DFT results

According to r2SCAN, ordered Cd0.6Hg0.4Te (space group R3m, no. 160) (remark: doubtful: the gap is so narrow that the bands may be inverted) has a CBM effective mass of 0.03 mₑ.